DFT results

compound; space group; case; functional; result; measured
LiAgCrO4; I-4; +2.4% uniaxial strain along [001]; hybrid DFT (HSE06); "calculated smallest direct gap 3.346 eV; median energy of the optical transitions 7.569 eV; energy relative to the unstrained cell 0.744 meV/atom; uniaxial stress, positive in tension 0.639 GPa"; -
kesterite copper zinc tin selenide; -; +1.5% biaxial strain in the (110) plane; hybrid DFT (HSE06); calculated smallest direct gap 0.698 eV; unstrained Cu2ZnSnSe4 (kesterite, I-4): band gap 1.05 eV (direct, at zone centre, diffuse reflectance and transmission)
monoclinic C8H24In2N2; No. 14; on the lattice of C8H24Al2N2; vdW-DF3-opt1; calculated smallest direct gap 4.050 eV; -
monoclinic Mg1 S3 Se1 Zn3; No. 8; -; DFT (r2SCAN); calculated smallest direct gap 2.562 eV; -
NaAcFeH6; P3m1; -; DD-r2SCANH; calculated smallest direct gap 2.816 eV; -
orthorhombic aluminium tetraoxycarbide; No. 36; -; DFT (PBEsol); calculated smallest direct gap 3.899 eV; -
C25H20BrNO3; P1; -; HISS+SOC; calculated smallest direct gap 4.706 eV; -
monoclinic C6H11I3N2O; No. 14; -; hybrid DFT (HSE06); calculated smallest direct gap 3.088 eV; -